DFT results

With BEEF-vdW, we obtain for Nb3Co4Ge4 (#71) a density of states within about 0.4 eV of the Fermi energy of 0.753 states/eV per atom.
With HSE, we obtain for CaB2Se4 (#66) an average electron effective mass of 0.48 m₀.